Li<sub>4</sub>O<sub>5</sub>Os [P-1, triclinic]
functional: DFT-r2SCAN
ΔE<sub>f</sub>: -1.84 eV per atom

CoGeAs [P21/c]
functional: DFT-r2SCAN
ΔE<sub>f</sub>: -0.11 eV per atom

Fe<sub>3</sub>Lu<sub>4</sub>O<sub>12</sub> [P1, triclinic]
functional: r²SCAN+U
ΔE<sub>f</sub>: -2.70 eV per atom

CsNaAuP [Cmcm]
functional: DFT-PBE
ΔE<sub>f</sub>: -0.51 eV per atom

Li5CrMn3Sb4 [Cm]
functional: DFT-r2SCAN
ΔE<sub>f</sub>: -0.46 eV per atom

ordered AlAs<sub>0.25</sub>P<sub>0.75</sub> [Pm, monoclinic]
functional: HSEsol
ΔE<sub>f</sub>: -0.68 eV per atom

LiNdO<sub>4</sub>Ti [P4/nmm, tetragonal]
functional: DFT-HSE06
ΔE<sub>f</sub>: -3.15 eV per atom

IrPb [P6<sub>3</sub>/mmc, hexagonal]
functional: DFT-r2SCAN
ΔE<sub>f</sub>: 0.19 eV per atom

Cu<sub>3</sub>LiS<sub>2</sub> [P1, triclinic]
functional: DFT-r2SCAN
ΔE<sub>f</sub>: -0.47 eV per atom

CsIMnO<sub>6</sub> [P312, trigonal]
functional: DFT-r2SCAN
ΔE<sub>f</sub>: -1.24 eV per atom

La9Ni2Te8 [C2/m], no spin
functional: DFT-r2SCAN
ΔE<sub>f</sub>: -1.57 eV per atom

D019 Co<sub>3</sub>W [P6<sub>3</sub>/mmc, hexagonal]
functional: DFT-PBE
ΔE<sub>f</sub>: -0.09 eV per atom

Ac<sub>2</sub>N<sub>2</sub>O<sub>2</sub>Ti [I4/mmm, tetragonal]
functional: r²SCANh
ΔE<sub>f</sub>: -2.54 eV per atom

LaN<sub>3</sub>Zn<sub>3</sub> [P6<sub>3</sub>/mmc, hexagonal]
functional: DFT-HSE06
ΔE<sub>f</sub>: -0.37 eV per atom

GeScY [Cmcm, orthorhombic]
functional: DFT-r2SCAN
ΔE<sub>f</sub>: -0.82 eV per atom

AgAuSe3 [P21/m]
functional: r²SCAN+rVV10
ΔE<sub>f</sub>: 0.01 eV per atom

CdF<sub>2</sub>MnO [P-1, triclinic]
functional: r²SCAN+U
ΔE<sub>f</sub>: -2.23 eV per atom

tetragonal AsCuMn [P4/nmm, tetragonal]
functional: DFT-PBE
ΔE<sub>f</sub>: -0.05 eV per atom

BrDy<sub>3</sub>O<sub>4</sub> [Cmcm, orthorhombic]
functional: DFT-PBE
ΔE<sub>f</sub>: -3.33 eV per atom

AlAuLa [P-6m2, hexagonal]
functional: DFT-r2SCAN
ΔE<sub>f</sub>: -0.79 eV per atom

iron molybdenum oxide FeMoO4 [I-4m2, no. 119]
functional: r²SCAN+U
ΔE<sub>f</sub>: -1.77 eV per atom
experimental value: FeMoO4 (phase not stated): formation enthalpy -1075 kJ/mol, or -1.8569 eV/atom (298 K)

Cl<sub>4</sub>LiMo [P2/c, monoclinic]
functional: r²SCAN+rVV10
ΔE<sub>f</sub>: -1.51 eV per atom

CsF<sub>6</sub>Mn<sub>2</sub> [Imma, orthorhombic]
functional: r²SCAN+U
ΔE<sub>f</sub>: -2.97 eV per atom

CaN<sub>2</sub>Sn [Pna2<sub>1</sub>, orthorhombic]
functional: DFT-r2SCAN
ΔE<sub>f</sub>: -0.58 eV per atom